Computed values

atomic B on the Mo/Si-terminated tetragonal MoSi2(110) surface (most favorable site, 1.9 B atoms nm⁻²) was studied in rev-vdW-DF2 (remark: this method missed its lab check on pure metals), where its adsorption energy of B relative to gas-phase BH3 − 3/2 H2 (negative = exothermic) equals -0.35 eV.
Pt(CH3)3Cp adsorbed on Si-terminated PtSi(011) (axes b < a < c) precovered with 3.8 CH3 per nm² (slab area 1.58 × 10⁻¹⁴ cm² per cell) was studied in optB88-vdW//rev-vdW-DF2 (remark: the same calculation in rev-vdW-DF2 missed its lab check on clean surfaces; it binds differently on the clean surface), where its shift in adsorption energy vs. the clean surface (positive if weaker) equals -0.87 eV.
Within B2GP-PLYP-D3(BJ)//ωB97X-D3(BJ), the gas-phase dissociative electron attachment e⁻ + Pt(MeCp)HMe2 → Pt(MeCp)Me2⁻ + H (remark: not checked against measurements) is found to have a thermodynamic energy threshold E_thr at 0 K of 1.23 eV.
Mn on Zr's site in monoclinic ZrO2 (space group P21/c) (net spin 4 μB at charge +1 and 3 μB at charge 0) was studied in DFT (r2SCAN) (remark: the spin is unsure; such energies were too low in their lab check), where its Eem^vert (e⁻ capture, initial q = +1) equals 3.32 eV.
Vacancy-mediated titanium diffusion in NbSi2 (space group P6222, no. 180) (substituting for Nb, as a complex with a vacant Nb site) was studied in DFT (r2SCAN), where its Bader charge on Ti at the saddle point equals 1.28 e, its transition-state titanium magnetic moment equals 0 μB, its transition-state relaxation volume equals 3.4 Å³, its shortest Ti–Si separation in the transition-state geometry equals 2.58 Å and its shortest Ti–Nb separation in the transition-state geometry equals 3.19 Å.
Within ωB97M-V//r²SCAN+rVV10, the reaction O-H* + Sn(OMe)4 → O-Sn(OMe)3* + MeOH (first ligand exchange) on hydroxylated bixbyite In2O3(111) surface with a bridging OH density of 3.4 nm⁻² (slab model with a 1.78 nm² lateral cell) (remark: not checked against measurements) is found to have an adsorption energy before reaction (negative if bound) of -3.60 eV, a reaction energy from separated reactants to separated products of -1.78 eV, a reaction energy for the lowest-energy site found, between separated reactants and separated products of -1.86 eV, a reaction energy ΔE, separated reactants → adsorbed products (before desorption) of -2.55 eV and a desorption energy of the gaseous product of 0.77 eV.
Within rev-vdW-DF2, the band of the Ga-Cl stretch of Cl bonded to Ga (one mode per cell) at the reacting site after the step HfCl4 → HfCl3* + Cl* on bare GaN(10-10) (1.0 nm² cell) (remark: not checked against measurements; the product may have lower forms; less sure, as it couples to atoms that were held) is found to have an integrated IR absorption intensity per cell, polarised along the surface normal of 2.7 km/mol.
A Zn atom (bonded to 4 O; 2.24 Å from the defect) at an O vacancy (charge +2; the missing O was bonded to 1 Ga and 3 Zn; nearest metals Zn at 2.2 Å, Ga at 2.2 Å, Zn at 2.2 Å, Zn at 2.6 Å and Ga at 3.2 Å) in amorphous In-Ga-Zn oxide (In:Ga:Zn = 2:1:3) was studied in DFT (r2SCAN) (remark: such values missed their lab check; a learned potential made the glass; includes a lasting rearrangement of the glass), where its electric quadrupole interaction constant C_Q(⁶⁷Zn) equals 47.8 MHz and its quadrupole asymmetry parameter η equals 0.31.
S_O near the a-HfO2/monolayer WS2 interface (site in the amorphous HfO2 film, 6.0 Å off interface 1, CN = 3 (Hf)) was studied in HSE06+D3(BJ) (remark: one site in one model; this method missed its lab check; includes rebonding), where its 1D configuration coordinate offset ΔQ, charge states +2/0 equals 19.2 amu^½ Å.
An O atom (neighbours Ga at 1.83 Å (which has 4 O), Zn at 1.93 Å (4 O), Zn at 1.98 Å (4 O); 2.61 Å from the defect) at interstitial H (charge -1; as H on metal; nearest metals Ga at 1.6 Å, Ga at 2.0 Å, Ga at 2.9 Å, In at 3.0 Å and Zn at 3.3 Å) in amorphous mixed oxide of indium, gallium and zinc in the atomic proportions 1:3:6 was studied in DFT (r2SCAN) (remark: such values missed their lab check; a learned potential made the glass; usually not the lowest form at this charge), where its oxygen-17 quadrupolar coupling C_Q equals 5.78 MHz and its quadrupole asymmetry parameter η equals 0.37.
A Zn atom (bonded to 4 O; to 5 O without the defect; 3.73 Å from the defect) at interstitial H (charge +1; as a hydroxyl; nearest metals In at 2.6 Å, In at 2.7 Å, In at 2.7 Å, Zn at 2.9 Å and Ga at 2.9 Å) in amorphous mixed oxide of indium, gallium and zinc in the atomic proportions 5:1:6 was studied in DFT (r2SCAN) (remark: such values missed their lab check; a learned potential made the glass; includes a lasting rearrangement of the glass), where its electric quadrupole interaction constant C_Q(⁶⁷Zn) equals 24.1 MHz and its quadrupole asymmetry parameter η equals 0.69.
Within DFT (r2SCAN), chromium substituting for titanium in anatase TiO2 (spin-polarized, total moment 1 μB at charge state +1 and 2 μB at charge state 0) (remark: such barriers missed their lab check, and real ones can be far lower) is found to have an Eb (Marcus), electron capture, q = +1 of 0.12 eV.
the TiSi2(111) surface reaction SiH3Cl* → SiH3* + Cl* (C54 structure, Si-terminated slab, 15.4 at./nm² of preadsorbed F) (slab area 1.36 × 10⁻¹⁴ cm² per cell) was studied in RPBE//rev-vdW-DF2 (remark: the layer has a lower arrangement that the search missed; the barrier may be too high, as the path starts above the reactants' lowest state; the surface itself rearranges; counts from the reactant's rearranged layer; the top may be too high, as its layer is in a higher form than the reactant's; may include a further rebuilding of the surface; it binds differently on the clean surface), where its change in transition-state energy from the clean surface, with both energies relative to the gas equals 2.41 eV.
Within r²SCAN molecular dynamics, one impact of a neutral 25 eV Ar atom on fluorinated monoclinic HfO2(-111), with 18.3 F per nm², after adding 6.1 HF per nm² (perpendicular impact on a slab at 0 K, lateral offsets of 1.12 Å from H lying 2.2 Å below the uppermost host atom and 0.58 Å from O lying 2.9 Å below it, depth negative above that atom) (remark: one trajectory, not a mean) is found to have a projectile depth after 36.7 fs of 0.40 Å, a projectile depth after 42.7 fs of 1.02 Å, a projectile depth after 48.3 fs of 1.52 Å, a projectile depth after 81.4 fs of 2.49 Å, a projectile depth after 158.7 fs of 2.20 Å and a projectile depth after 224.4 fs of 0.80 Å.
Within TASK, (V_O + H) near the interface of monolayer MoS2 with an overlying amorphous HfO2 film (a-HfO2 side of interface 1, d = 1.1 Å) (remark: one site in one model; one charge is only metastable; includes a wider rearrangement of the stack; its depth differs with its charge; the same calculation in HSE06 missed its lab check) is found to have a (+1/-2) charge transition level above the VBM of monolayer MoS2 of 2.28 eV, a (-1/-2) charge transition level above the VBM of monolayer MoS2 of 2.34 eV and a (-2/-3) charge transition level above the VBM of monolayer MoS2 of 2.71 eV.
Within hybrid DFT (HSE06), a complex of nitrogen substituting for oxygen and antisite silicon on the hafnium sublattice in hafnon (HfSiO4) (charge 0, spin 1/2, about Cs symmetry, nucleus: O with 1 Si at 1.63 Å and 2 Hf at 2.12 to 2.28 Å, 2.92 Å from the atom with the most spin, mean of 2 alike) is found to have a principal component of A(¹⁷O) with the smallest absolute value of 0.85 MHz, a ¹⁷O principal hyperfine coupling constant (middle by magnitude) of 0.94 MHz, a ¹⁷O principal hyperfine coupling constant (largest in magnitude) of -4.81 MHz and a core-polarisation term of the isotropic ¹⁷O HFCC of 1.29 MHz.
Within r²SCAN+rVV10, the reaction Ti-O + HF → Ti-F + H-O of one molecule with one Ti-O bond in amorphous phase of SrTiO3 (final state, representative 1.78 Å Ti–O bond, attacked Ti with 4 O neighbours, leaving O with 1 Ti + 3 Sr neighbours at 99°, 108°, 133° to the bond) (remark: a learned potential made the glass; other bonds change too; the molecule splits at another bond first; the attacked bond doesn't fully break) is found to have a net atomic charge on the attacked Ti (Bader) of 2.19 e, a q_Bader(leaving O) of -1.35 e, a Bader charge q of the F from the incoming molecule of -0.85 e and a Bader charge of the transferred hydrogen of 0.62 e.
the formation of [Pb(C3H2O4)2(H2O)]²⁻ from [Pb(C3H2O4)(H2O)3] and C3H2O4²⁻ with release of 2 H2O in aqueous solution (ligand, in any protonation state: malonate) was studied in ωB97M-V/C-PCM//B3LYP-D4 with no outer waters (remark: the same calculation in ωB97M-V/SMD missed its lab check), where its binding constant expressed as log10 K at 25 °C equals 15.8.
A C atom (in C10H24N3W; bonded to N and 3 C; one of 2 alike) of the adsorbed product of the step O-H* + W(NtBu)2(NMe2)2 → O-W(NtBu)2(NMe2)* + HNMe2 on hydroxyl-covered (0001) face of alpha-Al2O3 bearing 15.3 bridged OH groups per square nanometre (surface coverage 0.73 nm⁻²) was studied in HSE06 ΔSCF on r²SCAN+rVV10 geometries (remark: its lab check passed, but had no case like this; the product may have lower forms), where its binding energy Eb of the carbon 1s level with respect to the vacuum level of the surface without adsorbates (calibrated to one measured line) equals 289.77 eV.
Within rev-vdW-DF2 with spin-orbit coupling, an antiparallel bilayer of GaSe-type AlS on GaS in AbbA BaaB stacking (stacking sequence read from the bottom up, capital letters denote anions, lattice-matched by strain) (remark: not checked against measurements) is found to have a valence band edge Ev relative to the upper vacuum level (at fractional position 0.20 along the line from Γ to K) of -6.174 eV, a share of the VBM partial charge density in layer 1 from the bottom of 55 %, a share of the VBM partial charge density in layer 2 from the bottom of 45 %, an E_CBM at M w.r.t. the vacuum above the top surface of -4.329 eV, a contribution of layer 1 from the bottom to the conduction band minimum of 11 % and a contribution of layer 2 from the bottom to the conduction band minimum of 89 %.
Within HSE06 at r²SCAN's lattice, a complex of nitrogen substituting for oxygen and silicon substituting for yttrium in bixbyite Y2O3 (charge +3, C1 symmetry, local vibrational mode: the highest of 5, mainly a stretch of O-N) (remark: its lab check passed, but had no case like this) is found to have a mode frequency (harmonic) of 1077 cm-1.
Within DFT-PBEsol, the band of the O-H stretch of hydrogen-bonded OH bonded to Hf and Si (one mode per cell) at the reacting site before the step O-HfCl3* + iPrOH → O-HfCl2(OiPr)* + HCl (earlier: HfCl4 binds at O-H and loses Cl as HCl) on α-cristobalite SiO2(101) with a single-silanol density of 4.9 nm⁻² (computational cell 1.6 nm² in area) (remark: not checked against measurements; rough, from few k-points) is found to have a sum of the two in-plane components of the infrared intensity per cell of 920 km/mol.
Within optB88-vdW//rev-vdW-DF2, scission of surface-bound Al(CH3)3 into surface-bound Al(CH3)2 and CH3 on Ru(0001) predosed with O to 9.8 atoms/nm² (slab area 1.02 × 10⁻¹⁴ cm² per cell) (remark: the same calculation in rev-vdW-DF2 missed its lab check on clean surfaces' barriers; an adsorbed state may be short-lived; no saddle, as the path falls straight to the products; the top lies below the separated reactants or products) is found to have a maximum energy along the proposed reaction path, relative to the adsorbed reactant of -0.21 eV.
Within DFT-PBEsol, the band of the Si-H stretch of SiH bonded to three Mo (one mode per cell) at the reacting site before the step SiH3* → SiH2* + H* (earlier: SiH4 dissociates at its bond to H) on bare Mo(110) surface (computational cell 1.1 nm² in area) is found to have an avg. bond length (stretching bonds) of 1.500 Å.